DFT results

1. CH2C(C)CH* + O* -> CH2C(C)C* + OH* on Ru (0001): harmonic transition-state theory on r²SCAN+rVV10//rev-vdW-DF2 (remark: the same calculation in rev-vdW-DF2 missed its lab check on barriers) log10 of the forward rate constant in s⁻¹ (200 °C, per site at unit coverages) -5.8, log10 of the forward rate constant in s⁻¹ (300 °C, per site at unit coverages) -2.5, log10 of the forward rate constant in s⁻¹ (400 °C, per site at unit coverages) -0.1, log10 of the backward rate constant in s⁻¹ (300 °C, per site at unit coverages) 5.0
2. reaction Ti(N(CH3)2)2(Cp)* → Ti(N(CH3)2)2* + (Cp)* on Al-terminated γ-TiAl(110): harmonic transition-state theory on rev-vdW-DF2 (remark: this method missed its lab check on barriers; the saddle has no imaginary mode on a rigid slab; DFT didn't follow the whole path) log10 of the forward rate constant in s⁻¹ (200 °C) 0.5, log10 of the forward rate constant in s⁻¹ (300 °C) 3.0, log10 of the forward rate constant in s⁻¹ (400 °C) 4.8, log10 of the backward rate constant in s⁻¹ (300 °C, per site at unit coverages) 5.2
3. CH2CH(ads) → CH2(ads) + CH(ads) on δ-Ni2Si(100) with Ni termination, axes b < a < c: harmonic transition-state theory on RPBE//rev-vdW-DF2 log10 of the forward rate constant in s⁻¹ (200 °C) -1.3, log10 of the forward rate constant in s⁻¹ (300 °C) 1.1, log10 of the forward rate constant in s⁻¹ (400 °C) 2.9, log10 of the backward rate constant in s⁻¹ (300 °C, per site at unit coverages) 8.7
4. OH_ads → H_ads + O_ads on the (110) surface of molybdenum: harmonic transition-state theory on r²SCAN+rVV10//rev-vdW-DF2 (remark: the same calculation in rev-vdW-DF2 missed its lab check on barriers) log10 of the forward rate constant in s⁻¹ (200 °C) 7.6, log10 of the forward rate constant in s⁻¹ (300 °C) 8.6, log10 of the forward rate constant in s⁻¹ (400 °C) 9.3, log10 of the backward rate constant in s⁻¹ (300 °C, per site at unit coverages) -2.4
5. the reaction Cu(iPr-amd)* + H* → Cu* + HiPr-amd* on Al-terminated θ-CuAl2(001), HiPr-amd: N,N'-diisopropylacetamidine, iPr-amd: N,N'-diisopropylacetamidinate: harmonic transition-state theory on RPBE//rev-vdW-DF2 (remark: the saddle is only one stage's, and another may be higher; DFT didn't follow the whole path) log10 of the forward rate constant in s⁻¹ (200 °C, per site at unit coverages) -2.5, log10 of the forward rate constant in s⁻¹ (300 °C, per site at unit coverages) 0.2, log10 of the forward rate constant in s⁻¹ (400 °C, per site at unit coverages) 2.1
6. MoCl4* + H* → MoCl3* + HCl* on Si-terminated Mo3Si(110): harmonic transition-state theory on r²SCAN+rVV10//rev-vdW-DF2 (remark: the same calculation in rev-vdW-DF2 missed its lab check on barriers; the saddle is only one stage's, and another may be higher; DFT didn't follow the whole path) log10 of the forward rate constant in s⁻¹ (200 °C, per site at unit coverages) 4.0, log10 of the forward rate constant in s⁻¹ (300 °C, per site at unit coverages) 5.7, log10 of the forward rate constant in s⁻¹ (400 °C, per site at unit coverages) 7.0, log10 of the backward rate constant in s⁻¹ (300 °C, per site at unit coverages) 7.6
7. the reaction SiHI* → SiH* + I* on Si-terminated MnP-type RhSi(011) (axes b < a < c): harmonic transition-state theory on optB88-vdW//rev-vdW-DF2 (remark: the same calculation in rev-vdW-DF2 missed its lab check on barriers) log10 of the forward rate constant in s⁻¹ (200 °C) 9.8, log10 of the forward rate constant in s⁻¹ (300 °C) 10.4, log10 of the forward rate constant in s⁻¹ (400 °C) 10.7, log10 of the backward rate constant in s⁻¹ (300 °C, per site at unit coverages) 10.6
8. elementary step *SiH4 → *SiH3 + *H on Si-terminated C54-TiSi2(111) in the presence of 3.7 preadsorbed N(CH3)2 per nm², surface cell area 1.36 nm²: harmonic transition-state theory on rev-vdW-DF2 (remark: this method missed its lab check on clean surfaces' barriers; an adsorbed state may be short-lived; it may split as it lands; the barrier may be far too high, as the top wasn't joined to the reactant; no saddle, as the path falls straight to the products) log10 of the forward rate constant in s⁻¹ (200 °C) 5.4, log10 of the forward rate constant in s⁻¹ (300 °C) 6.2, log10 of the forward rate constant in s⁻¹ (400 °C) 6.8
9. formation of Al* and F* from AlF* on an Al3Ti(110) slab with Al termination: harmonic transition-state theory on r²SCAN+rVV10//rev-vdW-DF2 (remark: the same calculation in rev-vdW-DF2 missed its lab check on barriers) log10 of the forward rate constant in s⁻¹ (200 °C) 3.3, log10 of the forward rate constant in s⁻¹ (300 °C) 4.9, log10 of the forward rate constant in s⁻¹ (400 °C) 6.0, log10 of the backward rate constant in s⁻¹ (300 °C, per site at unit coverages) 8.5, log10 of the reaction probability per collision from the gas (300 °C) 0.0
10. reaction Mo(CH3C(CH2)(CH3)N)((CH3)3CN)(N(CH3)2)2* → Mo((CH3)3CN)(N(CH3)2)2* + CH3C(CH2)(CH3)N* on Si-terminated hexagonal MoSi2(10-11): harmonic transition-state theory on r²SCAN+rVV10//rev-vdW-DF2 (remark: the same calculation in rev-vdW-DF2 missed its lab check on barriers; the saddle has no imaginary mode on a rigid slab; the barrier may be too low, as DFT didn't follow the whole path) log10 of the forward rate constant in s⁻¹ (200 °C) 2.0, log10 of the forward rate constant in s⁻¹ (300 °C) 4.1, log10 of the forward rate constant in s⁻¹ (400 °C) 5.7, log10 of the backward rate constant in s⁻¹ (300 °C, per site at unit coverages) -3.1
11. reaction Ti(N(CH3)2)Cl* → Ti(N(CH3)2)* + Cl* on N/Ti-terminated TiN(100): harmonic transition-state theory on rev-vdW-DF2 (remark: this method missed its lab check on barriers) log10 of the forward rate constant in s⁻¹ (200 °C) -4.2, log10 of the forward rate constant in s⁻¹ (300 °C) -1.2, log10 of the forward rate constant in s⁻¹ (400 °C) 0.9, log10 of the backward rate constant in s⁻¹ (300 °C, per site at unit coverages) 12.3
12. H loss from SiH2OCH(CH2N(CH3)2)(CH3)* to give SiHOCH(CH2N(CH3)2)(CH3)* + H* on the Cu(111) facet: harmonic transition-state theory on optB88-vdW//rev-vdW-DF2 (remark: the same calculation in rev-vdW-DF2 missed its lab check on barriers) log10 of the forward rate constant in s⁻¹ (200 °C) 11.3, log10 of the forward rate constant in s⁻¹ (300 °C) 11.6, log10 of the forward rate constant in s⁻¹ (400 °C) 11.9, log10 of the backward rate constant in s⁻¹ (300 °C, per site at unit coverages) 11.3
13. dissociation of adsorbed SiH2Cl into adsorbed SiH2 and Cl on Ni(111): harmonic transition-state theory on optB88-vdW//rev-vdW-DF2 (remark: the same calculation in rev-vdW-DF2 missed its lab check on barriers) log10 of the forward rate constant in s⁻¹ (200 °C) 9.5, log10 of the forward rate constant in s⁻¹ (300 °C) 10.0, log10 of the forward rate constant in s⁻¹ (400 °C) 10.3, log10 of the backward rate constant in s⁻¹ (300 °C, per site at unit coverages) 8.1
14. Rh(CF3C(O)CC(CF3)O)* → Rh* + CF3C(O)CC(CF3)O* on Rh(111): harmonic transition-state theory on RPBE//rev-vdW-DF2 log10 of the forward rate constant in s⁻¹ (200 °C) 10.3, log10 of the forward rate constant in s⁻¹ (300 °C) 10.8, log10 of the forward rate constant in s⁻¹ (400 °C) 11.2, log10 of the backward rate constant in s⁻¹ (300 °C, per site at unit coverages) 10.5
15. (CH3)3CN* → CH3C(CH3)N* + CH3* on the N-terminated ε-TaN(10-11) surface: harmonic transition-state theory on r²SCAN+rVV10//rev-vdW-DF2 (remark: the same calculation in rev-vdW-DF2 missed its lab check on barriers) log10 of the forward rate constant in s⁻¹ (200 °C) 1.1, log10 of the forward rate constant in s⁻¹ (300 °C) 3.2, log10 of the forward rate constant in s⁻¹ (400 °C) 4.7, log10 of the backward rate constant in s⁻¹ (300 °C, per site at unit coverages) -0.2
16. formation of adsorbed 1,5-cyclooctadiene and O* from cyclo[CH(O)CH2CH2CHCHCH2CH2CH]* on Ir(211), cod: 1,5-cyclooctadiene: harmonic transition-state theory on RPBE//rev-vdW-DF2 log10 of the forward rate constant in s⁻¹ (200 °C) 3.5, log10 of the forward rate constant in s⁻¹ (300 °C) 5.3, log10 of the forward rate constant in s⁻¹ (400 °C) 6.6, log10 of the backward rate constant in s⁻¹ (300 °C, per site at unit coverages) -4.7
17. formation of C5H5* and SiI3* from cyclo[CH(SiI3)CHCHCHCH]* on IrSi(011) with Si termination (lattice constants b < a < c): harmonic transition-state theory on r²SCAN+rVV10//rev-vdW-DF2 (remark: the same calculation in rev-vdW-DF2 missed its lab check on barriers) log10 of the forward rate constant in s⁻¹ (200 °C) 0.0, log10 of the forward rate constant in s⁻¹ (300 °C) 2.6, log10 of the forward rate constant in s⁻¹ (400 °C) 4.4, log10 of the backward rate constant in s⁻¹ (300 °C, per site at unit coverages) -8.6, log10 of the reaction probability per collision from the gas (300 °C) 0.0
18. reaction Ni(acac)2* → Ni(acac)* + acac* on Al/Ni-terminated NiAl(110) precovered with 12.2 Al per nm², 1.64 nm² cell, acac: acetylacetonate: harmonic transition-state theory on rev-vdW-DF2 (remark: this method missed its lab check on clean surfaces' barriers; an adsorbed state may be short-lived; the barrier may be far too high, as the path may not begin at the reactant's lowest pose; the saddle has no imaginary mode on a rigid slab; the saddle is mainly another motion than the bond's breaking; may be too fast, as any rise to the separated fragments isn't counted) log10 of the forward rate constant in s⁻¹ (200 °C) 9.0, log10 of the forward rate constant in s⁻¹ (300 °C) 10.0, log10 of the forward rate constant in s⁻¹ (400 °C) 10.6
19. C2H5* → CH3CH* + H* on the Al-terminated RuAl(100) surface: harmonic transition-state theory on optB88-vdW//rev-vdW-DF2 (remark: the same calculation in rev-vdW-DF2 missed its lab check on barriers) log10 of the forward rate constant in s⁻¹ (200 °C) -6.5, log10 of the forward rate constant in s⁻¹ (300 °C) -3.2, log10 of the forward rate constant in s⁻¹ (400 °C) -0.8, log10 of the backward rate constant in s⁻¹ (300 °C, per site at unit coverages) 2.9
20. surface reaction SiI3OCH3_ads → CH3O_ads + SiI3_ads on NbSi2(10-12), Si termination: harmonic transition-state theory on optB88-vdW//rev-vdW-DF2 (remark: the same calculation in rev-vdW-DF2 missed its lab check on barriers; the path may rise further; a lower path, on which other bonds change too, may exist; only an estimate, as no saddle converged; further bonds break past the saddle) log10 of the forward rate constant in s⁻¹ (200 °C) 10.1, log10 of the forward rate constant in s⁻¹ (300 °C) 10.6, log10 of the forward rate constant in s⁻¹ (400 °C) 11.0, log10 of the backward rate constant in s⁻¹ (300 °C, per site at unit coverages) -0.2, log10 of the reaction probability per collision from the gas (300 °C) -0.4
21. dissociation of adsorbed CH3N into adsorbed CH3 and N on Co(0001): harmonic transition-state theory on rev-vdW-DF2 (remark: this method missed its lab check on barriers) log10 of the forward rate constant in s⁻¹ (200 °C) -2.6, log10 of the forward rate constant in s⁻¹ (300 °C) 0.2, log10 of the forward rate constant in s⁻¹ (400 °C) 2.1, log10 of the backward rate constant in s⁻¹ (300 °C, per site at unit coverages) 0.5
22. reaction AlH(N(CH3)2)2* → Al(N(CH3)2)2* + H* on Al/Rh-terminated RhAl(110): harmonic transition-state theory on RPBE//rev-vdW-DF2 log10 of the forward rate constant in s⁻¹ (200 °C) 13.0, log10 of the forward rate constant in s⁻¹ (300 °C) 13.1, log10 of the forward rate constant in s⁻¹ (400 °C) 13.1, log10 of the backward rate constant in s⁻¹ (300 °C, per site at unit coverages) 12.9, log10 of the reaction probability per collision from the gas (300 °C) 0.0
23. MoF3* → MoF2* + F* on the Mo/N-terminated β-Mo2N(001) surface: harmonic transition-state theory on r²SCAN+rVV10//rev-vdW-DF2 (remark: the same calculation in rev-vdW-DF2 missed its lab check on barriers) log10 of the forward rate constant in s⁻¹ (200 °C) 6.8, log10 of the forward rate constant in s⁻¹ (300 °C) 7.8, log10 of the forward rate constant in s⁻¹ (400 °C) 8.6, log10 of the backward rate constant in s⁻¹ (300 °C, per site at unit coverages) 8.1
24. EtCp–SiH3 bond cleavage in adsorbed cyclo[C(CH2CH3)(SiH3)CHCHCHCH] on Si-terminated CoSi2(111) (both fragments adsorbed): harmonic transition-state theory on rev-vdW-DF2 (remark: this method missed its lab check on barriers) log10 of the forward rate constant in s⁻¹ (200 °C) 5.0, log10 of the forward rate constant in s⁻¹ (300 °C) 6.3, log10 of the forward rate constant in s⁻¹ (400 °C) 7.2, log10 of the backward rate constant in s⁻¹ (300 °C, per site at unit coverages) -3.7, log10 of the reaction probability per collision from the gas (300 °C) -6.1
25. the reaction SiCH3* + H* → CH4* + Si* on Si-terminated tetragonal WSi2(112): harmonic transition-state theory on rev-vdW-DF2 (remark: this method missed its lab check on barriers) log10 of the forward rate constant in s⁻¹ (200 °C, per site at unit coverages) -9.8, log10 of the forward rate constant in s⁻¹ (300 °C, per site at unit coverages) -5.7, log10 of the forward rate constant in s⁻¹ (400 °C, per site at unit coverages) -2.8, log10 of the backward rate constant in s⁻¹ (300 °C, per site at unit coverages) -4.5